DFT results

[strained cells' stresses (r²SCAN)] BaHgSnSr in #129, temperature: 300, bands: hse06, carriers: holes, doping: 19: AMSET input longitudinal modulus = 60 GPa
[r²SCAN, harmonic] Be2Ga2O5 in #46: softest optical mode frequency at the Γ point (r2SCAN, negative for an unstable mode) = 110 cm^-1, maximum Γ-point phonon frequency ω_max (r²SCAN, no non-analytic term correction) = 874 cm^-1, lowest cell-doubling phonon frequency (r2SCAN, negative if imaginary) = 71 cm^-1, r²SCAN minimum phonon frequency (negative if imaginary, otherwise set to 0) = 0 cm^-1, maximum phonon energy ħω_max (r²SCAN) = 1023 cm^-1, average phonon frequency (r2SCAN) = 475 cm^-1
[r²SCAN+U] Mg2Ni3O5 in #11: mean atomic volume = 9.2 Å³ per atom
[r²SCAN+rVV10] MgZn2S3 in I-4m2, temperature: 300: κ_ph ∥ c (300 K, BTE, r2SCAN) = 12.90 W/(m·K)
[r²SCAN] Li3MgHf8Zr4N16 in C2/m: lowest of the three principal plasma energies = 5.26 eV, principal plasma energy ratio ħω_p,mid/ħω_p,max = 1, flat-surface solar absorptance = 43 %, luminous transmittance in daylight (10 nm film) = 88 %, quasi-static Q_LSPR (−ε_1/ε_2) at 633 nm = 0.00, reflectivity at 633 nm = 13 %
[HSE06] Cd4STe3 in #25: theoretical bandgap energy = 1.35 eV
[r²SCAN] CaO8TiV2 in #11: mean atomic volume = 12.5 Å³ per atom
[r²SCAN+rVV10] BiCs2RbTe3 in #198: largest principal value of the r2SCAN BTE lattice thermal conductivity tensor at 300 K = 0.22 W/(m·K)
[rev-vdW-DF2] GeSbSe in #12: magnetic moment per atom = 0.00 μB/atom
[PBEsol] Bi4Ga4In8O21 in #8, wavelength: 633, thickness: 10: difference in reflectivity between polarization directions at a wavelength of 633 nm = 11 points, ⟨σ_abs⟩/V over the 400–700 nm band for a small sphere in H₂O = 12.8 μm² per μm³, ⟨σ_abs⟩/V over the 700–1350 nm band for a small sphere in H₂O = 25.2 μm² per μm³, mean interband contribution to Im ε between 800 and 2500 nm = 1.8
[r²SCAN] ClGaS in #198, temperature: 300: largest principal value of the r2SCAN BTE lattice thermal conductivity tensor at 300 K = 0.43 W/(m·K), isotopically pure average lattice thermal conductivity at 300 K (r2SCAN, BTE) = 0.43 W/(m·K), relative weight of four-phonon processes in the scattering of heat-conducting phonons at 300 K (r2SCAN Boltzmann transport) = 17.0 %, phonon mean free path at 50% cumulative lattice thermal conductivity at 300 K (BTE, r2SCAN) = 17.0 nm, a-axis lattice thermal conductivity at 300 K (r2SCAN, phonon BTE) = 0.43 W/(m·K), lattice thermal cond. κ_latt ∥ b (T = 300 K, r2SCAN, Boltzmann eq.) = 0.43 W/(m·K)
[r²SCAN] ruarsite (AsRuS) in #14, (0 0 1) surface plane: work function Φ = 5.00 eV
[r²SCAN+U] MoO3W in #161: magnetic moment per atom = 0.00 μB/atom
[r²SCAN] La2O4Zn in #62: ε_∞ (r2SCAN) = 3.88
[r²SCAN+U] MnTiSiO5 in C2/c, (111) surface: surface energy per unit area = 1.03 J/m2
[Boltzmann equation in PET-MAD, on a structure that the potential relaxed and DFT didn't] Ge2SeZn in #160, temperature: 300, grain: 20: relative coherence contribution to the lattice thermal conductivity at 300 K (BTE, machine-learned potential) = 0.46 %, fraction of the scattering of heat-carrying phonons arising from four-phonon (4ph) processes at 300 K in a Boltzmann transport calculation with a machine learning interatomic potential (MLIP) = 11.0 %, mean free path above which phonons carry half of the heat at 300 K (Boltzmann transport, machine-learned potential) = 118.6 nm, BTE-calculated a-axis lattice thermal conductivity κ_L at T = 300 K using a machine learning potential (MLP) = 19.39 W/(m·K), lattice thermal conductivity κ_b at 300 K from BTE calculations with an ML potential = 19.39 W/(m·K), κ_ph ∥ c (300 K, BTE, ML potential) = 16.93 W/(m·K)
[r²SCAN+U] O3PbV in #11: magnetic moment per atom = 0.00 μB/atom
[an optimally tuned hybrid (PBE-based, with a spin-orbit correction)] GePb2S4 in #4: theoretical direct–fundamental bandgap difference (optimally tuned hybrid functional) = 0.20 eV
[AMSET without the carriers' screening of phonons (r²SCAN's bands fitted to HSE06's, with spin-orbit coupling)] InNaTe2 in #122, temperature: 300, bands: hse06, carriers: electrons, doping: 19: AMSET-calculated electron mobility μ_e at 300 K = 108 cm²/Vs, AMSET electron mobility along the second-best axis at 300 K = 109 cm²/Vs, fraction of electron scattering due to polar phonons in the pure crystal at 300 K = 91 %, inverse electron lifetime due to polar phonons in the impurity-free crystal at 300 K = 64.1 per ps, AMSET carrier mobility at an n-type doping level of 10¹⁹ cm⁻³ and T = 300 K = 73 cm²/Vs, σ (AMSET, n_e = 10¹⁹ cm⁻³, T = 300 K) = 117 S/cm
[r²SCAN] F2O23Si10Zn4 in #18: mean atomic volume = 14.1 Å³ per atom
[r²SCAN] Al2F12Sn3 in #164: magnetic moment per atom = 0.00 μB/atom
[HSE06] GaNbO4 in C2/m: theoretical bandgap energy = 5.22 eV
[r²SCAN] C3MoTi2 in #71: elastic shear modulus = 216 GPa, Young modulus = 522 GPa
[r²SCAN] FeMo4Re2Ta3 in #123: maximum on-site magnetic moment = 2.97 Bohr magnetons, magnetic polarization J = 0.24 T, magnitude of the spin polarisation of the Fermi-level density of states = 35 %, energy of the lowest non-ferromagnetic order relative to the ferromagnetic state = 6 meV per magnetic atom
[r²SCAN] BiTe4I in P3m1: magnetic moment per atom = 0.00 μB/atom
[r²SCAN] BaMnO6PbRe in #44: mean atomic volume = 13.6 Å³ per atom
[r²SCAN] Y4AsTe3 in Pm-3m: width of the transparency window above the lowest plasmon = 0.00 eV, width of the hyperbolic energy window = 0.00 eV, CIELAB chroma = 11, perceptual lightness L* = 50, a* value = -3, b* value = -11
[r²SCAN] GaLaLi2S4(1 0 0) surface in #121: surface energy per unit area = 0.54 J/m2
[r²SCAN] Si5Sn in #164: mean atomic volume = 22.4 Å³ per atom
[r²SCAN+rVV10] BeGa2S4 in #82: mean atomic volume = 18.9 Å³ per atom
[PBEsol] BCoTi in #63: maximum on-site magnetic moment = 1.39 Bohr magnetons, magnetic polarization J = 0.51 T, magnitude of the spin polarisation of the Fermi-level density of states = 54 %, energy of the lowest non-ferromagnetic order relative to the ferromagnetic state = 15 meV per magnetic atom
[HSE06] B6BaN4O4 in #15: formation energy = -2.00 eV per atom